Formula & Space group & Case & Method & Remark & Result \\
\hline
Pb3ZrTi2O9 & No. 8 & Cl_O center (site 3 of 6), 1 out of 18 & HSE & - & computed widest DOS gap near the Fermi level EF 2.951 eV; computed highest occupied to lowest unoccupied eigenvalue gap 0.000 eV; net spin magnetic moment per cell 1 Bohr magnetons; maximum local spin moment 0.272 Bohr magnetons \\
(110) CsCl-type AuMg surface & - & 9.2 Å thick & GGA-PBEsol & - & D(E) averaged from about 0.2 eV below to about 0.2 eV above EF 0.345 states/eV per atom \\
(10-10) Zr3C2N surface & No. 182 & 4.9 Å thick & GGA-PBEsol & - & electron work function 3.23 eV \\
NbWS3Se & No. 156 & Mo_Nb center, 1 out of 4 & PET-OMat-S (machine-learned potential) & doubtful: it includes the strain energy of another functional's geometry & ΔE_sub 0.32 eV \\
Ga2TeSe & - & sheet & GGA-PBEsol & doubtful: the cell and its end members may not have kept one structure & enthalpy of mixing from the two-dimensional end members GaSe and GaTe of the same structure type 8.514 meV/atom \\
(11-20) ScCu2N2I surface & No. 187 & 8.1 Å thick & DFT-LDA & - & electron work function 4.77 eV \\
ordered RbTe0.5S0.5 & No. 143 & - & HSEsol & - & computed widest DOS gap near the Fermi level EF 1.810 eV; computed highest occupied to lowest unoccupied eigenvalue gap 1.810 eV \\
GaAlO3 & R3 & - & SevenNet-0 (machine-learned potential) & - & c44 72.66 GPa \\
WReSe4 & No. 8 & 2D sheet, 1 layer thick & optB88-vdW & doubtful: it includes the strain energy of another functional's geometry & ΔEf -0.23 eV atom⁻¹ \\
Ba3ZrHf2O9 & No. 123 & Fe_Hf center, 1 out of 4 & r²SCAN & - & ΔE_sub 7.84 eV \\
MnCoAs & No. 25 & - & GGA-PBEsol & doubtful & ΔEf -0.19 eV atom⁻¹ \\
ScInGa2O6 & No. 8 & - & MACE-MPA-0+D3(BJ) (machine-learned potential) & - & G_VRH 24.16 GPa; Hill Young's modulus EH 67.59 GPa; largest normal-mode wavenumber at the simulation cell's Brillouin-zone center 733.5 cm-1; ΔE_mix vs. Cm InGaO3 and Cm ScGaO3 10.23 meV/atom; Poisson's ratio (Hill) 0.399; longitudinal acoustic velocity (polycrystalline average) 5.099 km s⁻¹ \\
TaNb4VN6 & No. 174 & - & SCAN & - & D(E) averaged from about 0.4 eV below to about 0.4 eV above EF 0.195 states/eV per atom; ΔE_mix vs. P-6 Ta5VN6 and P-6 Nb5VN6 3.096 meV/atom \\
(111) Pd surface & No. 225 & 11.4 Å thick & GGA-PBEsol & - & D(E) averaged from about 0.2 eV below to about 0.2 eV above EF 2.325 states/eV per atom \\
(110) zinc-blende BP surface & No. 216 & 11.2 Å thick & GGA-PBEsol & - & γ_surf 2.21 J m⁻² \\
AuGa & - & (001) surface slab, ca. 13 Å thick, outermost gallium exchanged for aluminum & RPBE & - & computed energy gap 0.00 eV \\